Relaxed structures from a DFT study of the reaction CH3CH2I* → CH3CHI* + H* on Mo(110) precovered with 4.5 N(CH3)2 per nm²

They can include metastable forms and reference structures, such as a clean host or a free molecule. Learned potentials proposed many of the starting structures, and made any amorphous part.

A slab (C10H30Mo64N5), relaxed in rev-vdW-DF2 with the first 32 atoms held:
109
Lattice="10.9074 0 0 -3.6358 10.2836 0 0 0 25" pbc="T T F"
Mo 0 0 6
Mo 2.727 0 6
Mo 5.454 0 6
Mo 8.181 0 6
Mo -0.909 2.571 6
Mo 1.818 2.571 6
Mo 4.545 2.571 6
Mo 7.272 2.571 6
Mo -1.818 5.142 6
Mo 0.909 5.142 6
Mo 3.636 5.142 6
Mo 6.363 5.142 6
Mo -2.727 7.713 6
Mo 0 7.713 6
Mo 2.727 7.713 6
Mo 5.454 7.713 6
Mo 0.909 1.285 8.226
Mo 3.636 1.285 8.226
Mo 6.363 1.285 8.226
Mo 9.089 1.285 8.226
Mo 0 3.856 8.226
Mo 2.727 3.856 8.226
Mo 5.454 3.856 8.226
Mo 8.181 3.856 8.226
Mo -0.909 6.427 8.226
Mo 1.818 6.427 8.226
Mo 4.545 6.427 8.226
Mo 7.272 6.427 8.226
Mo -1.818 8.998 8.226
Mo 0.909 8.998 8.226
Mo 3.636 8.998 8.226
Mo 6.363 8.998 8.226
Mo 4.526 2.582 10.442
Mo 0.93 5.132 10.446
Mo 3.651 5.133 10.437
Mo 2.721 7.731 10.447
Mo 5.445 7.718 10.448
Mo 1.783 2.6 10.47
Mo 7.256 2.588 10.477
Mo 9.964 2.608 10.483
Mo -1.782 5.104 10.492
Mo 6.39 5.113 10.472
Mo -0.027 7.74 10.481
Mo 8.157 7.729 10.467
Mo -3.607 10.253 10.482
Mo -0.889 10.267 10.456
Mo 1.834 10.275 10.453
Mo 4.559 10.272 10.455
Mo 0.901 1.303 12.531
Mo 3.607 1.292 12.519
Mo 6.382 1.25 12.535
Mo -0.91 6.407 12.54
Mo 1.809 6.446 12.529
Mo 7.297 6.416 12.533
Mo 4.551 6.45 12.536
Mo 9.106 1.271 12.553
Mo 3.655 8.992 12.61
Mo 2.743 3.826 12.671
Mo 5.404 3.877 12.655
Mo 0.925 8.957 12.682
Mo 6.358 9.047 12.703
Mo 0.01 3.869 12.935
Mo 8.104 3.868 12.93
Mo -1.8 9.003 12.896
N 6.408 3.67 14.539
N 1.673 4.129 14.526
N 7.565 8.857 14.508
N -0.223 9.196 14.506
H 3.525 1.077 14.642
N 9.493 3.699 14.604
H 1.698 6.311 14.621
H 6.708 1.528 14.715
H 7.58 6.717 14.7
H 9.247 1.567 14.804
H 0.388 0.623 14.982
H 5.793 5.656 14.996
H 1.685 2.107 15.148
H -1.429 5.757 15.068
H -0.222 7.157 15.053
C 1.924 5.397 15.22
C 3.613 0.151 15.256
C 6.275 2.402 15.263
C 7.405 7.638 15.298
C 9.479 2.472 15.404
H 5.217 2.203 15.491
C 1.912 3.1 15.548
C 5.931 4.687 15.493
H 2.978 5.476 15.543
C -0.064 8.138 15.511
C -3.448 9.949 15.478
C -1.433 4.79 15.583
H 4.617 0.157 15.719
H 6.391 7.588 15.737
H -0.463 2.298 15.902
H 2.971 3.106 15.879
H 4.952 4.385 15.911
H 0.957 8.158 15.945
H 6.445 9.992 15.923
H 2.86 0.272 16.06
H 1.281 5.508 16.116
H 8.143 7.585 16.123
H 6.818 2.421 16.229
H 8.712 2.533 16.195
H 8.571 4.741 16.217
H -0.557 4.733 16.256
H -0.783 8.273 16.343
H -2.725 9.811 16.307
H 6.624 4.811 16.351
H 1.293 3.286 16.45
